Computed values

| compound | space group | method | DOS at the Fermi level [per eV per atom] |
|---|---|---|---|
| LaMg$_3$Si$_8$ | P$\bar{4}$m2 | DFT-r2SCAN | 0.285 |